With r²SCAN, we obtain for SrCaSn2O6 in P4/mmm a calculated smallest direct gap of 2.474 eV.
With PBEsol, we obtain for YScAl<sub>4</sub>N<sub>6</sub> in Cm, no. 8 a formation energy of -1.54 eV atom⁻¹.
With GFN1-xTB (tight binding), we obtain for Ge<sub>2</sub>Si<sub>5</sub>C<sub>5</sub> in Cm, no. 8 (3 GPa) a DOS within ~0.4 eV of E<sub>F</sub> of 0.153 states/eV per atom.
With GFN1-xTB (tight binding), we obtain for Ti4CN3 in C2/m (+1% biaxial strain in the (010) plane) an E<sub>strain</sub> of 2.623 meV per atom and an average in-plane stress (σ<sub>xx</sub> + σ<sub>yy</sub>)/2 (tensile > 0) of 4.145 GPa.
With r²SCAN, we obtain for Y<sub>10</sub>Ge<sub>3</sub>Si<sub>3</sub> in P-62m, no. 189 a DOS within ~0.4 eV of E<sub>F</sub> of 0.531 states/eV per atom.
Calculations on MoAl<sub>3</sub> in I4/mmm, no. 139 with EAM (force field) (remark: doubtful: it relaxed to a cell whose proportions differ from the given one's by over 8%) yield an arithmetic mean of the Voigt and Reuss shear moduli of 20.03 GPa, an E<sub>Hill</sub> of 53.50 GPa, a c<sub>11</sub> of 75.53 GPa, a c<sub>12</sub> of 47.48 GPa, a c<sub>13</sub> of 44.50 GPa and a c<sub>33</sub> of 66.28 GPa.
With PBEsol, we obtain for PtAgCuAl in F-43m a theoretical density of 11.29 g/cc, an avg. NN distance r<sub>NN</sub> of 2.659 Å, a unit-cell edge length a of 6.140 Å and an avg. NN distance at the Pt site (8 neighbors) of 2.659 Å.
Calculations on HfIn in Pm-3m, no. 221 with vdW-DF-cx yield a V/N of 21.4 A^3/atom.